amorphous SiO2 with 4.1 OH per nm², bis(ethylcyclopentadienyl)ruthenium adsorbed on a full inhibitor layer of butylphosphonic acid (bound by BuPO3H2 + OH* → PC4H10O3* + H2O; 3.4 per nm²), 1.45 nm² cell
functional: r²SCAN+rVV10
remark: not checked against measurements; one patch of a glass that a learned potential made; the slab has a lower form
adsorption energy of the intact molecule, negative when bound: -0.88 eV

bare ruthenium(0001), pyridine adsorbed, 1.01 nm² cell
functional: RPBE//r²SCAN+rVV10
remark: not checked against measurements
adsorption energy of the intact molecule, negative when bound: -0.61 eV

hydroxylated m-ZrO2(-111) with 4.5 × 10¹⁴ bridging OH/cm², tricarbonyl(trimethylenemethane)ruthenium adsorbed on a full inhibitor layer of aniline (bound by aniline + OH* → C6H6N* + H2O; 2.3 per nm²), 1.33 nm² cell
functional: r²SCAN+rVV10
remark: not checked against measurements
adsorption energy of the intact molecule, negative when bound: -0.88 eV

bare tungsten(110), WCl5 adsorbed on a full inhibitor layer of (dimethylamino)trimethylsilane (bound by SiMe3(NMe2) → SiC5H14N* + ½ H2; 2.0 per nm²), 1.48 nm² cell
functional: r²SCAN+rVV10
remark: not checked against measurements; the inhibitors move aside, over an unknown barrier
adsorption energy of the intact molecule, negative when bound: -5.09 eV